First-principles data

Sb-substituted 4H-SiC (P63mc, 6.25% of C atoms replaced, dopant density 3.0×10²¹ cm⁻³) (neutral dopants periodically arranged on hexagonal sites (4 Si neighbors, symmetry 3m), undoped lattice constants from r2SCAN, SOC omitted) was studied in LAK on r²SCAN geometries (remark: not checked against measurements; another form is close in energy, and other methods may prefer it; the valence band edge is ill-defined), where its calculated mean energy of the lowest minority-spin Sb p level in the gap (above the valence band edge) equals 0.00 eV, its calculated bottom of the lowest minority-spin Sb p level in the gap (above the valence band edge) equals -0.72 eV, its calculated top of the lowest minority-spin Sb p level in the gap (above the valence band edge) equals 0.43 eV, its filling of the lowest minority-spin Sb p level in the gap equals 100 % and its share on Sb of the lowest minority-spin Sb p level in the gap equals 37 %.